First-principles data

* RhCl(CO)2* dissociation to Rh(CO)2* + Cl* on CO/Rh(211) with 7.5 CO species/nm², A = 1.07 nm²: rev-vdW-DF2 (remark: this method missed its lab check on clean surfaces' barriers; any barrier to entering the layer is left out) ETS relative to the gas-phase reactant -2.86 eV
* SiH3Cl* ⟶ SiH3* + Cl* on a 10.1 nm⁻² F-precovered, Si-terminated RhSi(011) surface (MnP type, b < a < c), A = 1.58 nm²: rev-vdW-DF2 (remark: this method missed its lab check on clean surfaces' barriers; the layer has a lower arrangement that the search missed; the barrier may be too high, as the path starts above the reactants' lowest state; the surface itself rearranges; counts from the reactant's rearranged layer; the top may be too high, as its layer is in a higher form than the reactant's; may include a further rebuilding of the surface; a lower path, on which other bonds change too, may exist; DFT didn't follow the whole path) ETS relative to the gas-phase reactant 2.86 eV